DFT results

According to DFT (r2SCAN), a regular C-C bond with added N near the SiO2/4H-SiC interface (polar faces, model 4) (in the 4H-SiC, 1.1 Å away from interface 1 with SiO2, Si face (0001)) (remark: one site in one model; the passivant doesn't stay bonded at the defect; the defect moves or rebonds away from this site; includes a wider rearrangement of the stack; not checked against measurements) has a ΔE_rxn of passivation by atom exchange with molecular N2 (< 0 if exothermic, mid-gap Fermi level in 4H-SiC) of 1.04 eV and a NH3-based passivation reaction energy with 3/2 H2 by-product (negative if exothermic), Fermi energy at mid-gap of 4H-SiC of 2.03 eV.